compound	system	theory	remark	result
reaction NH* + O* → OH* + N* on Si-terminated CoSi2(111) precovered with 5.4 SiCl per nm²	1.12 nm² cell	optB88-vdW//rev-vdW-DF2	not checked against measurements; the products may have a lower form, or attract	reaction energy for separately adsorbed reactants and products 0.56 eV
hydroxylated monoclinic HfO2(-111), with 2.3 terminal OH and 2.3 bridging OH per nm²	reaction HfCl4 → HfCl3* + Cl*, 1.31 nm² cell	HSE06-D3(BJ)//r2SCAN+rVV10	not checked against measurements; other bonds change too	reaction energy with the products still adsorbed, referenced to the separated reactants -3.18 eV
(110) surface of CuCl	ligand transfer Cl* + H(Me2amd) → Me2amd* + HCl (Me2amd = N,N'-dimethylacetamidinate), which hands Me2amd to a top Cu atom (originally bonded to 3 Cl), 1.60 nm² cell	rev-vdW-DF2//r2SCAN+rVV10	not checked against measurements; the product has a lower form; the whole slab distorted, so it may not be the real surface	ΔE (separated reactants → separated products) 0.25 eV; ΔE_des of the gaseous product 0.30 eV
OH-terminated amorphous Ta2O5 (4.7 OH nm⁻²)	reaction O-[C4H12NSi]* + HfCl4 → O-HfCl3* + [C4H12NSi]Cl at a full inhibitor layer of bis(dimethylamino)dimethylsilane (bound by SiMe2(NMe2)2 + H* → SiC4H12N* + C2H7N; 3.1 per nm²), less one molecule per cell,, 1.27 nm² cell	ωB97M-V//r2SCAN+rVV10	not checked against measurements; one patch of a glass that a learned potential made; other bonds change too; the slab has a lower form	reaction energy between isolated reactants and isolated products -0.92 eV
Cl-terminated Si0.5Ge0.5(100)-(2×1) surface with one Cl per dimer atom	etch step (*Si)GeCl3 → *SiCl + GeCl2(g) (GeCl2 leaving; once the site has reacted with 2 Cl2), at a site where one Ge atom starts bonded to Cl at 2.17, Cl at 2.17, Cl at 2.17, Si at 2.52 Å, 1.22 nm² cell	rev-vdW-DF2//r2SCAN+rVV10	r2SCAN+rVV10 missed its lab check on desorption; includes the strain of a crowded layer; one random arrangement of the alloy	E_rxn to the isolated products -0.39 eV; ΔE_des of the gaseous product 0.34 eV
OH-terminated α-Al2O3(0001) with a bridging-OH coverage of 15.3 per nm²	reaction O-H* + O-GaMe2* → (O)2GaMe* + CH4 (later ligand exchange; following O-H* + GaMe3 → O-GaMe2* + CH4; the grafted Ga is bonded to one O and one OH of the surface), 1.37 nm² cell	r2SCAN+rVV10	not checked against measurements	energy of reaction to the separated products -0.38 eV; ΔE_r to the adsorbed product state, prior to desorption -0.56 eV; energy of desorption of the gaseous product 0.18 eV
a-Si3N4 with an areal density of 4.3 per nm² for NH2 and 4.3 per nm² for NH	reaction N-H* + MoO2Cl2 → N-MoO2Cl* + HCl at a full inhibitor layer of benzotriazole (bound by benzotriazole + NH2* → C6H4N3* + NH3; 3.4 per nm²), 1.16 nm² cell	HSE06-D3(BJ)//r2SCAN+rVV10	not checked against measurements; its edge-sharing tetrahedra may be unusually reactive; one patch of a glass that a learned potential made; other bonds change too; the slab has a lower form	reaction energy between isolated reactants and isolated products 0.24 eV
bare W(110)	reaction MoCp2H2 → C10H11Mo* + H* (by C-H scission; MoCp2H2 = bis(cyclopentadienyl)dihydridomolybdenum) at a full inhibitor layer of bis(dimethylamino)dimethylsilane (bound by SiMe2(NMe2)2 → SiC4H12N* + C2H6N*; 1.3 per nm²), 1.48 nm² cell	optB88-vdW//r2SCAN+rVV10	not checked against measurements; other bonds change too; the inhibitors move aside, over an unknown barrier	reaction energy with the products still adsorbed, referenced to the separated reactants -0.39 eV
OH-terminated amorphous SiO2 (4.1 OH nm⁻²)	reaction O-H* + Hf(NEtMe)4 → O-Hf(NEtMe)3* + HNEtMe (Hf(NEtMe)4 = tetrakis(ethylmethylamido)hafnium) at a full inhibitor layer of bis(dimethylamino)dimethylsilane (bound by SiMe2(NMe2)2 + H* → SiC4H12N* + C2H7N; 2.1 per nm²), 1.45 nm² cell	rev-vdW-DF2//r2SCAN+rVV10	not checked against measurements; one patch of a glass that a learned potential made; the slab has a lower form	reaction energy with the products still adsorbed, referenced to the separated reactants -0.52 eV; reaction energy between isolated reactants and isolated products -0.56 eV
c-[C(CH2CH3)(O)CCHCHCHCH]* + O* → c-[C(CH2CH3)(O)CCCHCHCH]* + OH* on Mo(321)	-	optB88-vdW//rev-vdW-DF2	not checked against measurements	reaction energy for separately adsorbed reactants and products 0.09 eV
the reaction Co(CH2CHCH)* → Co* + CH2CHCH* on Co(0001)	-	rev-vdW-DF2	this method puts whole depositions too far uphill	reaction energy for separately adsorbed reactants and products -0.06 eV
bare Ru(0001)	reaction RuO4 → RuO3* + O* at a full inhibitor layer of 3-hexyne (bound by hexyne → C6H9* + ½ H2; 3.2 per nm²), less one molecule per cell,, 1.57 nm² cell	rev-vdW-DF2//r2SCAN+rVV10	not checked against measurements; other bonds change too	reaction energy with the products still adsorbed, referenced to the separated reactants -4.42 eV
dissociation of adsorbed SiHCl2 into SiHCl* and Cl* on Si-terminated t-WSi2(112) (tetragonal)	-	RPBE//rev-vdW-DF2	not checked against measurements	reaction energy for separately adsorbed reactants and products -0.28 eV
amorphous Zr2Al2O7	reaction Al-O + H2O → Al-OH + H-O of one molecule with one Al-O bond, at one 1.82 Å bond picked as typical, with the attacked Al bonded to 5 O, and the leaving O to 1 Al and 2 Zr at angles of 108° and 136° to the bond	rev-vdW-DF2 on r2SCAN+rVV10 geometries	the same calculation in r2SCAN+rVV10 missed its lab check on reaction energies; a learned potential made the glass; other bonds change too; the search is unsure in glasses with a metal; the attacked bond doesn't fully break	E(product) − E(empty glass) − E(free molecule) 0.94 eV
surface reaction Ti(CH3)Cl3* + AlCl3* → Ti(CH3)Cl2* + AlCl4* on the Al-terminated γ-TiAl(110) surface	-	r2SCAN+rVV10//rev-vdW-DF2	this method puts whole depositions too far uphill; the energy of spin polarization is rev-vdW-DF2's; the slab's lower magnetic state isn't used	reaction energy for separately adsorbed reactants and products 0.82 eV
TiNF* dissociation into TiF* and N* on the N/Ti-terminated TiN(100) surface	-	RPBE//rev-vdW-DF2	this method puts whole depositions too far uphill	reaction energy for separately adsorbed reactants and products 2.79 eV
reaction Mo((CH3)3CN)2(CH3NCH2)(N(CH3)2)* → Mo((CH3)3CN)2(N(CH3)2)* + CH3NCH2* on Si-terminated hexagonal MoSi2(10-11)	-	r2SCAN+rVV10//rev-vdW-DF2	this method puts whole depositions too far uphill	reaction energy for separately adsorbed reactants and products -1.44 eV
reaction Al(EtCp)I2* → Al(EtCp)I* + I* on Al/Ir-terminated IrAl(110)	-	RPBE//rev-vdW-DF2	this method puts whole depositions too far uphill	reaction energy for separately adsorbed reactants and products -0.33 eV
bare Al(111)	etch step ClF3(g) → Cl (on 1 Al) + 2 F (each on 1 Al) + F (on 2 Al) (ClF3 breaking its Cl-F bond), 1.10 nm² cell	r2SCAN+rVV10	not checked against measurements	reaction energy referenced to the separated reactants -12.34 eV
amorphous organosilicate dielectric (SiCOH) averaging 0.33 methyl groups per silicon atom (simulated as Si30C10O55H30)	reaction Si-CH3 + HF → Si-F + CH4 of one molecule with one Si-CH3 bond, at one 1.84 Å bond picked as typical, with the attacked Si bonded to 3 O and 1 C, and the leaving C to 3 H and 1 Si at angles of 111°, 111° and 111° to the bond	r2SCAN+rVV10	this method missed its lab check on reaction energies; the glass is a bond-switching model	reaction energy ΔE (from the isolated molecule and bare glass, byproduct released as gas, negative if favorable) -1.51 eV
AlH(CH3)F(a) → Al(CH3)F(a) + H(a) on RhAl(110)-Al/Rh	-	optB88-vdW//rev-vdW-DF2	this method puts whole depositions too far uphill	reaction energy for separately adsorbed reactants and products 0.05 eV
conversion of one adsorbed Si2H6 to 2 adsorbed SiH3 species on Ru/Si-terminated, (110)-oriented RuSi with the CsCl crystal structure	-	RPBE//rev-vdW-DF2	not checked against measurements; an adsorbate has partly split	reaction energy for separately adsorbed reactants and products 0.01 eV
CH2CHC* → CHCHC* + H* on Rh(111)	-	optB88-vdW//rev-vdW-DF2	not checked against measurements	reaction energy for separately adsorbed reactants and products 0.13 eV
CH3NH2* → CH3* + NH2* on Si-terminated TaSi2(10-12)	-	RPBE//rev-vdW-DF2	not checked against measurements	reaction energy for separately adsorbed reactants and products -1.01 eV
the reaction SiBrCl* → SiCl* + Br* on Si-terminated NbSi2(10-12)	-	rev-vdW-DF2	not checked against measurements	reaction energy for separately adsorbed reactants and products -0.97 eV
SiClF(a) → SiCl(a) + F(a) on CoSi(100)-Co/Si	-	rev-vdW-DF2	not checked against measurements	reaction energy for separately adsorbed reactants and products 0.24 eV
reaction CO* → C* + O* on Al/Ni-terminated NiAl(110) precovered with 8.5 CO per nm²	0.94 nm² cell	r2SCAN+rVV10//rev-vdW-DF2	not checked against measurements; the surface itself rearranges	reaction energy for separately adsorbed reactants and products 0.00 eV
Al(CH3)3Cl* → Al(CH3)2Cl* + CH3* on Al/Sc-terminated Al3Sc(111)	-	r2SCAN+rVV10//rev-vdW-DF2	this method puts whole depositions too far uphill; an adsorbate has partly split	reaction energy for separately adsorbed reactants and products -0.68 eV
reaction Ta((CH3)3CN)(N(CH3)2)3* → Ta(N(CH3)2)3* + (CH3)3CN* on Al-terminated Al3Ta(110)	-	rev-vdW-DF2	this method puts whole depositions too far uphill	reaction energy for separately adsorbed reactants and products -0.16 eV
Si22C22O33H66 supercell representing low-k OSG (SiCOH) with one terminal methyl per Si	reaction Si-CH3 + HCl → Si-Cl + CH4 of one molecule with one Si-CH3 bond, at one 1.84 Å bond picked as typical, with the attacked Si bonded to 3 O and 1 C, and the leaving C to 3 H and 1 Si at angles of 111°, 111° and 111° to the bond	PBE0-D3(BJ) on r2SCAN+rVV10 geometries	the same calculation in r2SCAN+rVV10 missed its lab check on reaction energies; the glass is a bond-switching model	reaction energy ΔE (from the isolated molecule and bare glass, byproduct released as gas, negative if favorable) -1.05 eV
reaction acac* → CH3C(O)CHC(CH2)O* + H* on Ni/Si-terminated NiSi(010) (axes b < a < c)	acac: acetylacetonate	r2SCAN+rVV10//rev-vdW-DF2	not checked against measurements	reaction energy for separately adsorbed reactants and products -0.13 eV
CH3C(CH)OH* → CH2C(CH)OH* + H* on Cu(111)	-	r2SCAN+rVV10//rev-vdW-DF2	not checked against measurements	reaction energy for separately adsorbed reactants and products 0.38 eV